Computed values

Q: What does r²SCAN give for SrWN3 in No. 12 (temperature: 300 K)?
A: The cubic forces at classical thermal displacements percent of harmonic is 14, the four phonon percent of heat carrying phonons scattering is 4 and the tunnelling percent of conductivity is 2.

Q: What does r²SCAN give for La3YV4O16 in No. 21 (remark: signs depend on the cell's orientation)?
A: The piezoelectric strain coefficient (d14) is -0.7 pC/N, the piezoelectric strain coefficient (d25) is 1.1 pC/N and the piezoelectric strain coefficient (d36) is 1.0 pC/N.

Task: estimate the r²SCAN result for BiPdSbO6 in No. 149 (temperature: 600 K).
Answer: frequency below which heat is carried (50%) 67 cm-1 and frequency below which heat is carried (90%) 258 cm-1

Q: What does HSE06 give for electrons in TmAgSn in P63mc?
A: The Seebeck coefficient at 600 K (doping 1e+18 per cm³) is -21 μV/K, the Seebeck coefficient at 600 K (doping 1e+19 per cm³) is -21 μV/K, the Seebeck coefficient at 600 K (doping 1e+20 per cm³) is -21 μV/K and the Seebeck coefficient at 600 K (doping 1e+21 per cm³) is -21 μV/K.